Calculated properties

Calculations on the fcc Rh Σ5(001) twist GB with N solute (1.38 at/nm² of solute) with RPBE (remark: the same calculation in r2SCAN missed its lab check) yield a segregation energy at the most stable site, relative to the most stable site in bulk Rh (negative = bound) of -0.71 eV.